At the DFT (r2SCAN) level, Au₃Bi₂In (space group Cmcm) shows a formation enthalpy of -0.11 eV atom⁻¹.
At the DFT (LDA) level, GaMnNi₆ (space group P6̄m2) (remark: doubtful: it includes the strain energy of another functional's geometry) shows a formation enthalpy of -0.14 eV atom⁻¹.
According to OFR2, ordered NpAs₀.₂₅P₀.₇₅ (space group Im3̄m) (remark: doubtful: it includes the strain energy of another functional's geometry) has a formation enthalpy of -0.59 eV atom⁻¹.
According to PET-OMat-S (machine-learned potential), Fe₄Os₃RuSn₄Zr₄ (space group P4̄3m) has a formation enthalpy of -0.26 eV atom⁻¹.
According to optB88-vdW, ordered Hf₂TiSi₀.₅Ge₁.₅ (space group Amm2) has a formation enthalpy of -0.64 eV atom⁻¹.
At the DFT (LDA) level, Mg2Pt5As2 (space group P4/mmm) (remark: doubtful: it includes the strain energy of another functional's geometry) shows a formation enthalpy of -0.44 eV atom⁻¹.
At the DFT (r2SCAN) level, Ga8Sn (space group I4/mmm) shows a formation enthalpy of 0.16 eV atom⁻¹.
At the DFT (PBEsol) level, Br₇CsLuY (space group Amm2) shows a formation enthalpy of -2.00 eV atom⁻¹.
At the DFT (r2SCAN) level, Ge₅Si (space group P6̄2m) shows a formation enthalpy of 0.02 eV atom⁻¹.
According to hybrid DFT (HSE06), Ge₄Li₄Lu₃Pt₄Y (space group P4̄3m) has a formation enthalpy of -0.96 eV atom⁻¹.
At the DFT (r2SCAN) level, BaGa₂Ni₂ (space group I4/mmm) shows a formation enthalpy of -0.23 eV atom⁻¹.
According to PET-OMAD-S (machine-learned potential), MoTa₅ (space group Cmmm) has a formation enthalpy of -0.05 eV atom⁻¹.
At the SG4 level, Pb2CN2Cl2 (space group C2/m) shows a formation enthalpy of -0.44 eV atom⁻¹.
According to DFT (r2SCAN), Nb2PtAl3 (space group P63/mmc) has a formation enthalpy of -0.78 eV atom⁻¹.
At the DFT (r2SCAN) level, CsRbAs3 (space group Fmmm) shows a formation enthalpy of -0.57 eV atom⁻¹.
According to PET-OMat-S (machine-learned potential), Al₆Fe₅ (space group Immm) has a formation enthalpy of -0.28 eV atom⁻¹.